DFT results

- YSi2, (10-11) film, about 8 Å thick, with Ga for the outermost Si: HISS calculated band gap 0.00 eV
- I (iodine) (No. 5), substitutional Se (SeI) (site 3 of 4), on 1 of 24 sublattice sites: LDA (remark: doubtful: it includes the strain energy of another functional's geometry) substitution energy 0.96 eV